Simulation summary

dissociation of CH3OH* into CH2OH* and H* on Si-terminated hexagonal MoSi2(10-11) by r²SCAN+rVV10//rev-vdW-DF2 (remark: the same calculation in rev-vdW-DF2 missed its lab check) → activation barrier from the adsorbed reactant 1.40 eV, energy of the transition state relative to the gas-phase reactant 0.67 eV
Cl on Se's site in free-standing monolayer GaSe by DFT-HSE06 (remark: such sites, shapes and spins missed their lab check) → net spin moment (charge +1) 0.0 μB, distance from the Cl atom to its nearest neighbour, Ga (charge +1) 2.55 Å, Bader charge of the Cl atom (charge +1) -0.65 e, net spin moment (charge 0) 1 μB, distance from the Cl atom to its nearest neighbour, Ga (charge 0) 2.40 Å, Bader charge of the Cl atom (charge 0) -0.64 e
(112) facet of tetragonal WSi2, Si-terminated, with adsorbed CHC, 1.24 nm² cell by rev-vdW-DF2 (remark: the surface itself rearranges) → work function (0.8 per nm²) 4.54 eV, mean Bader charge per adsorbate (0.8 per nm²) -2.31 e, work function (1.6 per nm²) 4.51 eV, mean Bader charge per adsorbate (1.6 per nm²) -2.34 e, work function (4.8 per nm²) 4.29 eV, mean Bader charge per adsorbate (4.8 per nm²) -2.28 e
anion dissociation (AsCl2(SH)⁻ → AsCl(SH)⁻ + Cl, gas phase) by ωB97M-V//ωB97X-D3(BJ) (remark: not checked against measurements) → dissociation energy at 0 K 3.13 eV
α-cristobalite SiO2(101) with 4.9 single silanols per nm², C atom (in a molecule with no bond to the surface; bonded to 3 H and C; one of 3 alike) of intact adsorbed NEt3, coverage 0.61 per nm² by HSE06 ΔSCF on r²SCAN+rVV10 geometries (remark: its lab check passed, but had no case like this) → core-level C 1s binding energy (from the vacuum level of the adsorbate-free surface, calibrated to one measured line) 290.40 eV
the gas-phase ion-pair formation e⁻ + NbBr3 → NbBr2⁺ + Br⁻ + e⁻ by B2GP-PLYP-D3(BJ)//ωB97X-D3(BJ) (remark: not checked against measurements) → thermochemical threshold energy at 0 K 8.32 eV
SiCl3CH3(a) → CH3(a) + SiCl3(a) on the (110) face of CsCl-prototype RuSi terminated by both Ru and Si by harmonic transition-state theory on optB88-vdW//rev-vdW-DF2 (remark: the same calculation in rev-vdW-DF2 missed its lab check on barriers; DFT didn't follow the whole path; an earlier saddle may be higher; further bonds break past the saddle) → log10 of the forward rate constant in s⁻¹ (200 °C) 2.2, log10 of the forward rate constant in s⁻¹ (300 °C) 3.8, log10 of the forward rate constant in s⁻¹ (400 °C) 4.9, log10 of the backward rate constant in s⁻¹ (300 °C, per site at unit coverages) 0.5, log10 of the reaction probability per collision from the gas (300 °C) -8.1
diamond cubic Si in Fd-3m, gold on a lattice site paired with an interstitial hydrogen atom (Au_Si–H_i), net spin 2 μB at charge 0 and 1 μB at charge -1 by DFT-r2SCAN (remark: the spin is unsure; such energies were too low in their lab check) → vertical emission energy if radiative (electron capture at charge 0) 0.20 eV, vertical photoionization energy (electron release from charge -1) 0.47 eV, vertical emission energy if radiative (hole capture at charge -1) 0.30 eV, vertical photoionization energy (hole release from charge 0) 0.57 eV